Formula; Space group; System; Theory; Remark; Average DOS within approximately ±0.4 eV of the Fermi level [states/eV per atom]
Ga₂Al₃O₈; #12; P replacing O (P(O)) (site 1 of 3), 1 in 16; DFT-LDA; -; 0.102
Ba5Al5Si; P-6m2; neutral Ba vacancy (16-fold site), 44-atom cell; HSE06 hybrid DFT; -; 0.423
Ti₇NbN₈; #166; H replacing N (H(N)) (site 2 of 4), 12.5% H; rev-vdW-DF2; -; 0.401
Nb₃Cr₃C; #227; W replacing Nb (W(Nb)), 1 in 12; r2SCAN meta-GGA; -; 0.757
rock-salt ScN; -; neutral Sc vacancy (V(Sc)), 32-atom cell; LAK; doubtful: a missing or small moment may come from starting with too little spin, or none; 0.254
Hf₂Zr₃MoN₆; #157; -; v2-sregTM; -; 0.366
YCo2Si2; I4/mmm; Ge substituting for Si, 25% Ge; DFT (PBEsol); -; 0.620
TiWB₂; #38; -; mBEEF; -; 0.213
Zr3S4Te2; P3m1; neutral S vacancy (site 2 of 4), 36-atom cell; r2SCAN meta-GGA; -; 0.305
La3Cu4Al4; I-42m; Co substituting for Cu, 1 in 12; DFT (PBEsol); -; 0.641
HfZrTi₂N₄; #166; O replacing N (O(N)) (next to 3 Hf and 3 Ti), 6.25% O; r2SCAN meta-GGA; -; 0.378
A15 V₃Co; -; Nb replacing vanadium (Nb(V)), 1 in 24; DFT (PBEsol); -; 1.042